DFT results

initially bare Mo(211), after adsorbing 4.1 S per nm² (0.97 nm² cell) was studied in RPBE//r2SCAN+rVV10 (remark: r2SCAN+rVV10 missed its lab check on level shifts; r2SCAN+rVV10's magnetism here may be an artefact), where its work function equals 4.08 eV and its change in work function from the unmodified surface equals 0.15 eV.